ZrSn$_2$N$_4$ (R3m) was studied in DFT-LDA, where its volume equals 13.0 Å³ per atom.
Within DFT (PBEsol), PbGe3O8 (Cmmm) (remark: doubtful: the gap is so narrow that the bands may be inverted) is found to have a mean electron mass of 0.14 electron masses.
ordered In$_{0.75}$Al$_{0.25}$Sb (R3m) was studied in rMS-RPBEl, where its energy of formation equals -0.12 eV per atom.
BaLaZn$_2$Sn$_2$ (P$\bar{3}$m1) was studied in HSE06 hybrid DFT, where its lowest optical phonon at the zone centre (negative if imaginary) equals 66.12 cm⁻¹.